Calculated properties

## NV⁻ in diamond
PBE spin-spin tensor results
axial zero-field splitting: 3033 MHz
rhombic zero-field splitting parameter E: 0.705 MHz

## singly negative NV centre with back-site carbon in zinc-blende SiC subjected to a lattice strain of (−0.8, −0.8, 0) percent
VASP (PBE) results
axial zero-field splitting: 2126 MHz
rhombic zero-field splitting parameter E: 397 MHz
isotropic ¹³C hyperfine coupling constant A_iso at C1: 45.0 MHz
b(¹³C) at C1: 28.4 MHz